AuInTe₂ (110) surface (#121), slab: large
functional: RPBE
remark: relaxed again to a c axis 10% longer than its try's
RPBE adsorption energy of COOH: 0.30 eV
RPBE adsorption energy of HCOO: -0.34 eV
ΔE_COOH* − ΔE_HCOO* calculated with RPBE: 0.639 eV